Calculated properties

transition-state theory on r2SCAN+rVV10 with PBEsol's prefactor run on individual Zr adatom at the Pd(111) B-step with triangular microfacets (remark: this method missed its lab check on barriers; the adatom is metastable, as it's lower once it enters or rearranges the surface; the program warned about an electronic state; the slab's magnetism may be an artefact) finished: step-down hop rate per path at 25 °C = 1.7e-09 s⁻¹, step-down hop rate per path at 100 °C = 2.7e-05 s⁻¹, step-down hop rate per path at 250 °C = 1.7 s⁻¹, step-down hop rate per path at 400 °C = 760 s⁻¹
transition-state theory on r2SCAN+rVV10 with PBEsol's prefactor run on individual Pt adatom at the Rh(111) B-step with triangular microfacets (remark: this method missed its lab check on barriers; the slab's magnetism may be an artefact) finished: step-down hop rate per path at 25 °C = 1600 s⁻¹, step-down hop rate per path at 100 °C = 98000 s⁻¹, step-down hop rate per path at 250 °C = 1.1e+07 s⁻¹, step-down hop rate per path at 400 °C = 1.5e+08 s⁻¹